Q: What does transition-state theory on rev-vdW-DF2//r2SCAN+rVV10 give for the etch step *RuO3 + *F → RuO3F(g) (the Ru is an adatom, and takes F from the terrace) on Ru(10-10) bearing 1.1 terrace F per nm² (0.92 nm² cell) (remark: not checked against measurements; its electronic state is in doubt; r2SCAN+rVV10's magnetism here may be an artefact; the products lie above the transition state)?
A: The log10 of the rate constant of crossing the barrier in s⁻¹ (from the start of the path, 25 °C) is 7.7, the log10 of the rate constant of crossing the barrier in s⁻¹ (from the start of the path, 250 °C) is 9.8 and the log10 of the rate constant of crossing the barrier in s⁻¹ (from the start of the path, 600 °C) is 11.0.

Task: estimate the HSE06 on r2SCAN geometries result for an O atom (bonded to 3 Ga; 2.58 Å from the defect) at an O vacancy (charge +2; the missing O was bonded to 3 Ga; nearest metals Ga at 1.9 Å, Ga at 2.2 Å, Ga at 2.3 Å, Ga at 3.0 Å and Ga at 3.5 Å) in amorphous GaZnO_x (Ga/Zn = 5/1) (remark: such values missed their lab check; a learned potential made the glass).
Answer: quadrupole coupling C_Q of ¹⁷O 4.85 MHz

Q: What does optB88-vdW//rev-vdW-DF2 give for the elementary step Mo(CH2CHCHCH2)3* → Mo(CH2CHCHCH2)2(CH2CHCHCH)* + H* on CH2CHCHCH2-covered Mo(110) with 1.7 preadsorbed CH2CHCHCH2 per nm² (1.75 nm² cell) (remark: the same calculation in rev-vdW-DF2 missed its lab check on clean surfaces' barriers; any barrier to entering the layer is left out)?
A: The energy of the transition state relative to the gas-phase reactant is -3.38 eV.

Task: estimate the rev-vdW-DF2 result for the elementary step SiHCl3* → SiHCl2* + Cl* on CoSi(100) (Co/Si termination) precovered with 1.9 cyclopentadienyl (Cp) per nm² (1.56 nm² cell) (remark: this method missed its lab check on clean surfaces' barriers; DFT didn't follow the whole path).
Answer: activation barrier from the adsorbed reactant 0.28 eV and reverse activation barrier from the separately adsorbed products 1.62 eV

Task: estimate the DFT (r2SCAN) result for an In atom (with a share of the trapped electrons; neighbours O at 2.11, 2.12, 2.15 and 2.35 Å; nearest metal In at 3.05 Å; 4.42 Å from the defect) at interstitial H (charge -1; as a hydroxyl; nearest metals In at 2.6 Å, In at 2.7 Å, In at 2.8 Å, In at 2.8 Å and In at 2.9 Å) in In2O3 with an amorphous structure (remark: not checked against measurements; a learned potential made the glass; metals trap two of the electrons, and in HSE06 such forms are almost never as stable as charge +1; includes a lasting rearrangement of the glass; without the cell's charged background, about 0.2 eV higher per unit of positive charge; with the core hole its sign may differ).
Answer: initial-state In 1s binding-energy shift (relative to its element's mean in the defect-free film) 0.49 eV and initial-state In 1s binding-energy shift (relative to the same atom without the defect) 0.66 eV

Task: estimate the RPBE at r2SCAN's lattice result for P on N's site next to a vacancy of N in wurtzite GaN (P63mc) (charge +3, Cs symmetry, local vibrational mode: the 3rd highest of 3, in a phonon gap) (remark: its lab check passed, but had no case like this).
Answer: harmonic wavenumber 416 cm-1

Q: What does r2SCAN+rVV10 give for rock-salt AlN co-doped with 4.17 at.% Ga and 4.17 at.% Gd (cation basis) (stress-free, one quasi-random Al44Ga2Gd2N48 cell)?
A: The volume per cation site is 17.24 Å³.

Task: estimate the transition-state theory with Eckart tunneling on ωB97M-V//ωB97X-D3(BJ) result for the gas-phase reaction NbHF4 + H2 → NbH2F3 + HF (remark: this method missed its lab check on rates).
Answer: log10 of the reaction probability per collision (100 °C, high-pressure limit) -24.1, log10 of the reaction probability per collision (200 °C, high-pressure limit) -19.7, log10 of the reaction probability per collision (300 °C, high-pressure limit) -16.8 and log10 of the reaction probability per collision (400 °C, high-pressure limit) -14.8

Task: estimate the LAK on r2SCAN geometries result for a Zn atom (bonded to 3 O; to 4 O without the defect; 2.51 Å from the defect) at an O vacancy (charge 0; the missing O was bonded to 1 In, 1 Ga and 2 Zn; nearest metals Ga at 1.7 Å, Zn at 2.0 Å, In at 2.4 Å, Zn at 2.5 Å and Ga at 3.2 Å) in amorphous In-Ga-Zn oxide (In:Ga:Zn = 3:2:1) (remark: such values missed their lab check; a learned potential made the glass).
Answer: quadrupole coupling C_Q of ⁶⁷Zn 53.4 MHz

Task: estimate the rev-vdW-DF2 result for the decomposition of Si2H6* into SiH3SiH2* and H* over Ni/Si-terminated NiSi(010) (lattice constants ordered b < a < c) (remark: not checked against measurements; an adsorbate has partly split).
Answer: reaction energy (each species adsorbed separately) -0.61 eV

Task: estimate the r2SCAN+rVV10 result for the band of the Zr-O stretch of O bonded to Hf and Zr (mixed with the antisymmetric Zr-O stretch of O bonded to Hf and three Zr; the lower in wavenumber of 2 such; one mode per cell) at the reacting site after the step O-H* + O-HfCl3* → (O)2HfCl2* + HCl (earlier: HfCl4 binds at O-H and loses Cl as HCl) on hydroxylated (-111)-oriented monoclinic ZrO2 surface with 4.5 × 10¹⁴ bridging OH/cm² (1.3 nm² cell) (remark: not checked against measurements; the product may have lower forms; less sure, as it couples to atoms that were held).
Answer: infrared intensity (per cell, field normal to the surface) 8.1 km/mol

Q: What does ωB97X-D3(BJ) give for gaseous Si(NHNH2)(OCH3)3?
A: The dipole moment is 0.95 D.